HfTiN (hafnium titanium nitride) [Pmn2$_{1}$], (010)-plane biaxial strain: +2.4%, cell clamped out of plane / PBEsol / density of states within about 0.2 eV of the Fermi energy: 0.494 states/eV per atom / strain energy per atom: 20.34 meV per atom / average in-plane normal stress (+ tensile, − compressive): 9.795 GPa
intermetallic ZrTiPb$_{2}$ [Pmma] / PET-OMat-S (machine-learned potential) / V/N: 23.0 Å³ per atom